Computed values

Calculations on a fluorine atom occupying a selenium lattice site in WMoSe$_4$ in Cmm2, #35 (4e (0, 0.12, 0.33)) with r2SCAN+rVV10 with HSE06 band edges yield a transition level ε(0/-1) measured down from the CBM of 0.20 eV.
With r2SCAN with HSE06 band edges, we obtain for a manganese atom occupying a lithium lattice site in trilithium niobate (Li$_3$NbO$_4$) in P2/c, #13 (crystallographic site 2f, (x, y, z) = (0.5, 0.87, 0.25)) (remark: further charges may be stable) a transition level ε(+1/0) measured down from the CBM of 0.20 eV.
Calculations on a zirconium atom occupying a lanthanum lattice site in Ba$_2$LaTaO$_6$ in C2/m, #12 with r2SCAN with HSE06 band edges (remark: further charges may be stable) yield a transition level ε(+1/0) measured down from the CBM of 0.13 eV.
Calculations on the titanium self-interstitial in brookite titanium(IV) oxide with r2SCAN with HSE06 band edges (remark: further charges may be stable) yield a transition level ε(+4/+3) measured down from the CBM of 0.59 eV and a transition level ε(+3/+2) measured down from the CBM of 0.51 eV.
With r2SCAN with HSE06 band edges, we obtain for Nb on Hf's site in Hf3GeO8 in P-43m a transition level ε(0/-1) measured down from the CBM of 0.95 eV.
With r2SCAN with HSE06 band edges, we obtain for a fluorine atom occupying an oxygen lattice site in Ba$_6$SnNb$_4$O$_{18}$ in R$\bar{3}$m, #166 (site multiplicity 18, Wyckoff letter h, frac. coords 0.16 0.84 0.53) (remark: further charges may be stable) a transition level ε(+1/0) measured down from the CBM of 0.71 eV.
With HSE06, we obtain for a tungsten atom occupying a germanium site in non-crystalline Ge$_{33.33}$O$_{66.67}$ (site-averaged) (remark: this method failed its lab check; a learned potential made the glass) a transition level ε(0/-1) measured down from the CBM of 0.23 eV.
With r2SCAN with HSE06 band edges, we obtain for a vanadium-on-zinc antisite in BiZn$_2$VO$_6$ in P$\bar{1}$, #2 (Wyckoff position 2i (0.28, 0.39, 0.67)) a transition level ε(+1/0) measured down from the CBM of 0.86 eV.
Calculations on a gallium-on-strontium antisite in Sr$_5$Ga$_6$O$_{14}$ in P2$_1$/c, #14 (4e (0.16, 0.09, 0.47)) with r2SCAN with HSE06 band edges yield a transition level ε(+1/0) measured down from the CBM of 1.58 eV.
With r2SCAN with HSE06 band edges, we obtain for a nitrogen vacancy in Hf$_2$N$_2$S in Immm, #71 a transition level ε(-1/-2) measured down from the CBM of 0.17 eV, a transition level ε(-2/-3) measured from the VBM of 3.17 eV and a transition level ε(-2/-3) measured down from the CBM of 0.03 eV.
Calculations on F on O's site in Sc2W3O12 in Pbcn (site 8d at 0.17 0.36 0.2) with r2SCAN with HSE06 band edges yield a transition level ε(0/-1) measured down from the CBM of 0.33 eV.
With r2SCAN with HSE06 band edges, we obtain for the copper interstitial in moganite (silicon(IV) oxide) in C2/c, #15 a transition level ε(+1/-1) measured down from the CBM of 1.80 eV.
With r2SCAN+rVV10 with HSE06 band edges, we obtain for a chlorine atom occupying an oxygen lattice site in C$_{19}$H$_{20}$O in Cmc2$_1$, #36 a transition level ε(0/-1) measured down from the CBM of 0.23 eV.
With r2SCAN with HSE06 band edges, we obtain for the zirconium self-interstitial in barium zirconium oxide (BaZrO$_3$) in I4/mcm, #140 a transition level ε(+4/+3) measured down from the CBM of 1.04 eV, a transition level ε(+3/+2) measured from the VBM of 4.00 eV, a transition level ε(+3/+2) measured down from the CBM of 0.70 eV, a transition level ε(+2/0) measured from the VBM of 4.04 eV and a transition level ε(+2/0) measured down from the CBM of 0.66 eV.
With DD-RSH-CAM, we obtain for Cr on Cu's site in Cu2Al2SeS3 in C2 a transition level ε(0/-1) measured down from the CBM of 0.12 eV.
Calculations on a vanadium atom occupying an aluminum lattice site in barium aluminum borate difluoride (BaAl(BO$_3$)F$_2$) in P$\bar{6}$2c, #190 with DD-RSH-CAM yield a transition level ε(-1/-2) measured down from the CBM of 0.32 eV.
With r2SCAN with HSE06 band edges, we obtain for a europium atom occupying a barium lattice site in Ba$_4$B$_2$ON$_4$ in Cmce, #64 (site (0, 0.19, 0.31), multiplicity 8, Wyckoff letter f) (remark: further charges may be stable) a transition level ε(0/-1) measured down from the CBM of 0.17 eV.
Calculations on Zr on Y's site in Y3ScO6 in Cmc21 (site 8b at 0.2 0.39 0.05) with HSE06 yield a transition level ε(0/-1) measured down from the CBM of 0.24 eV.
Calculations on an aluminum atom occupying a lead lattice site in Rb$_2$PbO$_3$ in Pnma, #62 with r2SCAN with HSE06 band edges yield a transition level ε(+1/0) measured down from the CBM of 1.28 eV.
With r2SCAN with HSE06 band edges, we obtain for a molybdenum atom occupying a vanadium lattice site in wolframite-type indium orthovanadate (remark: further charges may be stable) a transition level ε(+1/0) measured down from the CBM of 0.29 eV.
Calculations on Ce on Ba's site in BaSiN2 in Cmce with r2SCAN with HSE06 band edges yield a transition level ε(0/-1) measured down from the CBM of 0.35 eV.
With r2SCAN with HSE06 band edges, we obtain for a nickel atom occupying a lithium lattice site in lithium metatantalate (LiTaO$_3$) in Pnma, #62 (remark: further charges may be stable) a transition level ε(+1/0) measured down from the CBM of 0.20 eV.
Calculations on an oxygen vacancy in Ba$_7$Zr(BO$_3$)$_6$ in R$\bar{3}$, #148 (site (0.04, 0.87, 0.17), multiplicity 18, Wyckoff letter f) with DD-RSH-CAM yield a transition level ε(-1/-2) measured down from the CBM of 0.83 eV.
With HSE06, we obtain for the bismuth self-interstitial in Bi$_2$O$_2$(SO$_4$) in C2/c, #15 a transition level ε(+1/-1) measured down from the CBM of 1.02 eV.